Simulation summary

crystal & system & functional & remark & log10 of the W(110)/Si$_3$N$_4$ uptake rate ratio at 150 °C & log10 of the W(110)/Si$_3$N$_4$ uptake rate ratio at 250 °C & log10 of the W(110)/Si$_3$N$_4$ uptake rate ratio at 350 °C \\
\hline
adsorbate-free W(110) against non-crystalline Si$_3$N$_4$ with 4.3 NH$_2$ and 4.3 NH per square nanometre & initial uptake of HfCl4 after the inhibitor 2,2,6,6-tetramethyl-3,5-heptanedione (enol) (100 Pa; a full layer wherever it stays), precursor gas at 10 Pa & transition-state theory on r2SCAN+rVV10 (no better than guessing on published processes) & this method missed its lab check on sticking probabilities; first steps on ideal surfaces, not a film's selectivity; one patch of a glass that a learned potential made; the slab has a lower form; this approach missed its lab check on selectivity; uptake on Si3N4 may be too high; uptake on W(110) is rough & -7.8 & -7.2 & -7.0 \\